ScInN2 (Pmc21), Ti substituting for Sc, 1 in 8 / DFT-LDA / calculated largest energy gap near the Fermi level: 1.734 eV / calculated E_LUMO − E_HOMO: 0.000 eV
RbTl2F7 (Cmmm), (100) facet, 3.4 Å film / GGA-PBEsol / EA: 6.71 eV
LaMnAl3 (R-3m) / AM05 / DOS within ~0.4 eV of EF: 0.384 states/eV per atom
ordered BeSi0.25Ge0.75P0.5Sb0.5As (P1) / GGA-PBEsol / volume per atom: 20.0 A^3/atom
Hf5ZrC6 (P-3m1), neutral interstitial H, 36-atom cell / GGA-PBEsol / DOS within ~0.4 eV of EF: 0.144 states/eV per atom
Ru2PtNiAl4 (R-3m) / r2SCAN+rVV10 / formation energy: -0.84 eV/atom
AlAs / GGA-PBEsol / formation energy: -0.43 eV/atom; vs lab value: formation enthalpy -27.8 kcal/mol (298 K)
ThCuPO (P4/nmm) / HSEsol / DOS within ~0.2 eV of EF: 0.024 states/eV per atom